Task: estimate the Boltzmann equation in r²SCAN+U, with Ge's mass set to 28.1 result for Ni2GeO4 (Fd-3m) (temperature: 300, mass of: Ge, mass: 28.1) (remark: without scattering by spins).
Answer: Tr(κph)/3 at T = 300 K from the phonon Boltzmann equation at the r2SCAN+U level, with one atomic species assigned a different mass 33.36 W/(m·K), maximum directional κ_lat at T = 300 K from the phonon BTE with r²SCAN+U force constants and an artificial mass for one element 33.36 W/(m·K), smallest principal value of the lattice thermal conductivity tensor at 300 K from the Boltzmann transport equation with r²SCAN+U and a modified mass for one element 33.36 W/(m·K), κL,max/κL,min at 300 K with the mass of one element modified (r²SCAN+U, BTE) 1.00, average κL without isotope scattering at 300 K (r2SCAN+U BTE, one element's mass changed) 34.28 W/(m·K) and a-axis lattice thermal conductivity at 300 K (BTE, r2SCAN+U, atomic mass of one element modified) 33.36 W/(m·K)